## Ge-I, complex of a substitutional bismuth dopant and a substitutional phosphorus dopant, at the measured lattice, charge +1, spin 1/2, about Cs symmetry, nucleus: Ge with 4 Ge at 2.44 to 2.45 Å, 10.46 Å from the atom with the most spin, mean of 2 alike
DD-PBE0 on HSE06 geometries results
remark: this charge is never the stable one
spin density integrated over the atom's Voronoi cell: 0.011 electrons

## hexagonal La2O3, lanthanum-site titanium, charge 0, spin 1/2, about Cs symmetry, nucleus: La with 7 O at 2.37 to 2.79 Å, 3.95 Å from the atom with the most spin, mean of 2 alike
DD-PBE0 on HSE06 geometries results
spin density integrated over the atom's Voronoi cell: 0.002 electrons

## monoclinic HfO2 (No. 14), complex of hafnium-site scandium and the hydrogen interstitial, charge -1, spin 1/2, about C1 symmetry, nucleus: Hf with 7 O at 2.04 to 2.26 Å, 5.79 Å from the atom with the most spin
PBEsol on HSE06 geometries results
remark: this charge is never the stable one
spin density integrated over the atom's Voronoi cell: 0.015 electrons

## 4H-SiC (No. 186), complex of carbon-site phosphorus and silicon-site vanadium, 4H polytype, charge +1, spin 1/2, on the quasi-cubic site of C and the quasi-cubic site of Si, about Cs symmetry, nucleus: V with 4 C at 1.89 to 2.40 Å, 1 P at 2.31 Å and 1 Si at 2.63 Å, part of the defect and with the most spin
r2SCAN on HSE06 geometries results
spin density integrated over the atom's Voronoi cell: 0.922 electrons

## β-Si3N4, silicon-site bismuth, charge 0, spin 1/2, about Cs symmetry, nucleus: Si with 4 N at 1.71 to 1.73 Å, 4.22 Å from the atom with the most spin, mean of 2 alike
PBEsol on HSE06 geometries results
remark: this charge is never the stable one
spin density integrated over the atom's Voronoi cell: 0.003 electrons

## rutile TiO2 (P42/mnm), Co on Ti's site, charge +1, spin 1, about C1 symmetry, nucleus: Ti with 6 O at 1.82 to 2.17 Å, 2.17 Å from the atom with the most spin
r2SCAN on HSE06 geometries results
remark: this charge is never the stable one
spin density integrated over the atom's Voronoi cell: -0.014 electrons

## zinc-blende BN, boron-site copper, charge 0, spin 1, about C2v symmetry, nucleus: Cu with 4 N at 1.79 to 1.82 Å, part of the defect and with the most spin
PBEsol on HSE06 geometries results
spin density integrated over the atom's Voronoi cell: 0.679 electrons

## diamond cubic Si (No. 227), complex of a substitutional gold dopant and the chromium interstitial, charge -1, spin 2, about Cs symmetry, nucleus: Au with 4 Si at 2.32 to 2.48 Å and 1 Cr at 2.59 Å, part of the defect, 2.59 Å from the atom with the most spin
DD-PBE0 on HSE06 geometries results
remark: sensitive to the k-mesh
spin density integrated over the atom's Voronoi cell: -0.080 electrons